| formula | symmetry | theory | remark | E_f [eV/atom] | experiment |
|---|---|---|---|---|---|
| Hf3Cr5 | Cmmm | PBEsol | doubtful | 0.2 | - |
| Os4Si3Ge3 | C222, #21 | PBEsol | - | -0.3 | - |
| SrAg2Hg6 | Immm | PBEsol | - | -0.1 | - |
| Al6N5Sb | R3, #146 | WC | doubtful: it includes the strain energy of another functional's geometry | -0.9 | - |
| LaIrC2 | P41, #76 | r2SCAN | - | -0.5 | - |
| GeTe2 | I4/mcm | PBEsol | - | 0.1 | - |
| Mo8Ru | I4/mmm, #139 | RPA@r2SCAN | - | 0.1 | - |
| cinnabar (mercury(II) sulfide) | P3221, #154 | vdW-DF-cx | - | -0.4 | formation enthalpy = -58.2 kJ/mol (298 K, red form) |
| TiIrGe | P-62m | r2SCAN | - | -0.8 | - |
| UCr2 | Fd-3m, #227 | LDA | - | 0.3 | - |
| FeMnCo2Ni8 | P-31m, #162 | r2SCAN | - | 0.0 | - |
| La2AuCu | Pmc21, #26 | r2SCAN | - | -0.5 | - |